First-principles data

ωB97X-D3(BJ) predicts that gaseous GaCpMe2⁻ (doublet, rearranged, anion of: (cyclopentadienyl)dimethylgallium) has a zero-point vibrational energy (ZPVE) of 4.163 eV.